{"compound": "amorphous SiO2 film on a monolayer of MoS2", "system": "O dangling bond (backed by one Si) (charge +1; 0.3 Å into the amorphous SiO2 from the interface; nearest its centre are O at 0.0 Å, S at 1.6 Å and Si at 1.7 Å) in a stack", "method": "PBEsol on HSE06+D3(BJ) geometries", "remark": "atoms' shifts narrowly missed their lab check; one small model of the interface; atoms move off their sites", "defect-induced initial-state Si 2p CLS of a single atom at 4.2 Å from the centre of the defect [eV]": 0.53}
{"compound": "amorphous In-Zn mixed oxide with a molar In-to-Zn ratio of 2:1", "system": "O atom (bonded to 4 In; 3.91 Å from the defect) at an O vacancy (charge +2; the missing O was bonded to 3 In; nearest metals In at 2.2 Å, In at 2.2 Å, In at 2.8 Å, In at 3.3 Å and In at 3.6 Å)", "method": "HSE06 on r2SCAN geometries", "remark": "such values missed their lab check; a learned potential made the glass; includes a lasting rearrangement of the glass", "oxygen-17 quadrupolar coupling C_Q [MHz]": 1.39}
{"compound": "amorphous mixed oxide of indium, gallium and zinc in the atomic proportions 1:3:2", "system": "O atom (bonded to 1 In, 1 Ga and 1 Zn; 2.87 Å from the defect) at interstitial H (charge -1; as a hydroxyl; nearest metals Ga at 2.4 Å, Zn at 2.6 Å, In at 2.9 Å, Zn at 3.0 Å and Zn at 3.0 Å)", "method": "r2SCAN", "remark": "such values missed their lab check; a learned potential made the glass; metals trap two of the electrons, and in HSE06 such forms are almost never as stable as charge +1; includes a lasting rearrangement of the glass", "oxygen-17 quadrupolar coupling C_Q [MHz]": 2.62, "asymmetry parameter η of the electric field gradient tensor": 0.82}
{"compound": "one Re atom on free-standing monolayer h-BN with a six-atom hole (one ring) whose 6 rim atoms each carry one H", "method": "r2SCAN+rVV10", "remark": "this method missed its lab check; a lower state that displaces an atom of the sheet isn't counted", "E_f at the lowest-energy site (μ_Re = bulk Re) [eV]": 7.51, "energy of the lowest-energy site referenced to the adatom on the pristine sheet [eV]": -0.23}
{"compound": "CH3CH2O adsorbed on the Cu(111) surface", "method": "rev-vdW-DF2", "q_Bader(ads) [e]": -0.55, "adsorbate-induced work function change, one adsorbate per 0.9 nm² [eV]": -0.59, "ω_max of the adsorbate (harmonic) [1/cm]": 3007}
{"compound": "amorphous TiO2 film surface with an areal OH density of 4.1/nm²", "system": "reaction O-H* + MoO2Cl2 → O-MoO2Cl* + HCl at a full inhibitor layer of butylphosphonic acid (bound by BuPO3H2 + OH* → PC4H10O3* + H2O; 3.4 per nm²), lateral cell area: 1.46 nm²", "method": "rev-vdW-DF2//r2SCAN+rVV10", "remark": "not checked against measurements; a higher saddle may lie on the way; an unconfirmed saddle; one patch of a glass that a learned potential made", "apparent barrier (transition state vs. separated reactants) [eV]": 2.45, "activation energy Ea referenced to the adsorbed state [eV]": 2.98, "ΔE‡ shift of the TS level by the inhibitor (inhibited − uninhibited, best site on each) [eV]": 3.07}
{"compound": "reaction Ta((CH3)3CN)(N(CH3)2)2(NH2)* + H* → Ta((CH3)3CN)(N(CH3)2)(NH2)* + HN(CH3)2* on N-terminated ε-TaN(10-11)", "method": "r2SCAN+rVV10//rev-vdW-DF2", "remark": "this method puts whole depositions too far uphill", "ΔrE for separately adsorbed species [eV]": -0.40}
{"compound": "gas-phase reaction WOBr4 → WBr4 + O", "method": "CCSD(T)//PBE0-D3(BJ)", "remark": "not checked against measurements", "DH_298 (bond dissociation enthalpy) [kJ mol⁻¹]": 573.5}
{"compound": "trigonal HfCu2P2", "space_group": "P-3m1, no. 164", "system": "r²SCAN geometry", "method": "HSE06 + Boltzmann transport with a constant relaxation time", "remark": "the same calculation in r2SCAN missed its lab check on Hall coefficients for a constant mean free path; the mean Hall coefficient's sign depends on the scattering that is assumed", "ordinary RH at 295 K (H ∥ a, low-field limit, negative if electron-like) [×10⁻¹⁰ m³/C]": -4.81, "low-field ordinary RH (295 K, H ∥ c) [×10⁻¹⁰ m³/C]": 36.0, "ordinary Hall effect (OHE) coefficient averaged over orientations at 295 K (weak field, negative for electrons) [×10⁻¹⁰ m³/C]": 8.78}
{"compound": "wurtzite Al0.67Sc0.33N with La on 12.5% of the cation sites", "system": "stress-free, one quasi-random Al26Sc16La6N48 cell, lowest unconstrained path found for polarization reversal in 48 formula units", "method": "r2SCAN", "remark": "not checked against measurements", "ferroelectric switching barrier [meV per formula unit]": 34.2}
{"compound": "bilayer HfS2 stacked AbC AcB with one layer rotated in plane by 180°", "system": "bottom-up stacking notation, uppercase anions, clamped-ion calculation with symmetric dual-gate doping and 300 K carriers", "method": "rev-vdW-DF2", "remark": "not checked against measurements", "proportion of carriers residing in layer 1 from the bottom for a total sheet hole density of 3×10¹³ cm⁻²": 0.54, "proportion of carriers residing in layer 2 from the bottom for a total sheet hole density of 3×10¹³ cm⁻²": 0.46, "proportion of carriers residing in layer 1 from the bottom for a total sheet hole density of 1×10¹³ cm⁻²": 0.59, "proportion of carriers residing in layer 2 from the bottom for a total sheet hole density of 1×10¹³ cm⁻²": 0.41, "proportion of carriers residing in layer 1 from the bottom for a total sheet hole density of 0.3×10¹³ cm⁻²": 0.65, "proportion of carriers residing in layer 2 from the bottom for a total sheet hole density of 0.3×10¹³ cm⁻²": 0.35}
{"compound": "lone Ti ad-atom directly on GaN(10-10), with no layer in between", "method": "HSE06+D3(BJ)//r2SCAN+rVV10", "remark": "the same calculation in r2SCAN+rVV10 missed its lab check on metal adatoms; the adatom is metastable, as it's lower once it enters or rearranges the surface", "adatom adsorption energy E_ads (gas-phase atom as zero, negative if bound) [eV]": -4.100}
{"compound": "hydroxylated (-111) face of monoclinic-phase HfO2 bearing 2.3 terminal and 2.3 bridging OH groups per square nanometer", "system": "surface Hf atom (bonded to 6 O, and to O of the adsorbate; 1.8 Å below the adsorbate-free surface's top heavy atom) beside intact adsorbed MeOH, surface coverage 0.76 nm⁻²", "method": "r2SCAN ΔSCF on r2SCAN+rVV10 geometries", "remark": "its lab check passed, but had no case like this; less sure for a transition metal in a compound", "Hf 4f7/2 core-level shift with respect to the substrate line [eV]": 0.17, "Hf 4f7/2 core-level shift excluding final-state screening, relative to the same line of the substrate [eV]": 0.09, "final-state component of the Hf 4f7/2 CLS (referenced to the substrate line) [eV]": 0.08}
{"compound": "selenium–iodine neutral-atom pair in isolation", "system": "lowest state found, referenced to the free atoms", "method": "scalar-relativistic LDA", "remark": "not checked against measurements", "interaction energy at a separation of 0.3 Å [eV]": 10571.9, "interaction energy at a separation of 0.35 Å [eV]": 7190.4, "interaction energy at a separation of 0.4 Å [eV]": 5025.9, "interaction energy at a separation of 0.45 Å [eV]": 3539.7, "interaction energy at a separation of 0.5 Å [eV]": 2574.7, "interaction energy at a separation of 0.6 Å [eV]": 1468.0}
{"compound": "2H-WSe2", "system": "Zn interstitial defect", "method": "HSE06", "remark": "a lower state may be missing; this method missed its lab check", "double donor level (2+/+) above Ev [eV]": 0.51, "double donor level (2+/+) below Ec [eV]": 1.01, "donor level (+/0) above Ev [eV]": 0.86, "donor level (+/0) below Ec [eV]": 0.65}
{"compound": "bare Co(0001)", "system": "surface Co atom (bonded to 9 Co, and to Mo of the adsorbate; 0.1 Å below the adsorbate-free surface's top heavy atom) beside reacted MoOCl4 (split into Cl2MoO (on Co) and 2 × Cl (on Co)), coverage 1.19 per nm²", "method": "RPBE ΔSCF on r2SCAN+rVV10 geometries", "remark": "its lab check passed, but had no case like this; other products may be lower; about the mean of a spin-split line", "Co 2p3/2 core-level shift with respect to the substrate line [eV]": 0.33}